DFT results

formula & symmetry & system & functional & remark & result \\
\hline
monoclinic Cd$_2$PbSe$_3$ & #15 & (010) facet, thickness t = 18.5 Å & DFT-HSE06 & - & surface energy 0.28 J/m^2 \\
monoclinic BiCd$_4$CsP$_2$ & #12 & - & DFT-PBEsol & - & volume 28.2 Å3/atom \\
cubic Cr$_4$MnS$_8$Zn & #216 & neutral S vacancy (next to 3 Cr and 1 Zn), supercell size: 28 atoms & DFT-PBEsol & - & calculated gap between the highest occupied and lowest unoccupied levels 0.095 eV \\
monoclinic Cd$_2$Hg$_3$Te$_7$Zn$_2$ & #8 & neutral Zn vacancy (site 1 of 2), supercell size: 42 atoms, reference: pure elements & MACE-MPA-0 (machine-learned potential) & - & formation energy 1.46 eV \\
Co2Cu3Al2 & R3m & (11-20) surface, 6.5 Å film & DFT-PBEsol & - & total magnetic moment per atom 0.42 μ_B/atom \\
RuIrCu2Al8 & P422 & Zn substituting for Cu (next to 8 Al and 2 Ru), 1 in 8 & MS1 & doubtful: it includes the strain energy of another functional's geometry & ΔE$_{sub}$ 0.45 eV \\
orthorhombic Na$_2$NiSe$_2$ & #36 & - & DFT (LDA) & - & formation energy per atom -0.70 eV/atom \\
monoclinic S$_4$Sb$_6$Te$_5$ & #12 & atomically thin sheet, 2 layers thick & HSE06+D3 & - & calculated energy gap 0.91 eV \\
tetragonal Ge$_4$InLa$_2$Pt$_3$ & #115 & neutral Ge on the Pt site (5-fold site), supercell size: 30 atoms, reference: pure elements & r2SCAN+SOC & doubtful: it includes the strain energy of another functional's geometry & formation energy 2.11 eV \\
HgPtCl6 & C2/m & sheet, 1 layer & SCAN+rVV10 & - & cleavage energy E$_{cl}$ 0.23 J/m^2 \\
CaScZnGa & - & (110) film, about 7 Å thick, with Ba for the outermost Ca & DFT-HSE06 & - & electronic density of states near the Fermi level (within about 0.2 eV) 0.440 states/eV per atom \\
rhombohedral gallium oxide (Ga$_2$O$_3$) & #160 & Sn on the Ga site (5-fold site), 1 out of 14 & WC & doubtful: it includes the strain energy of another functional's geometry & ΔE$_{sub}$ 2.11 eV \\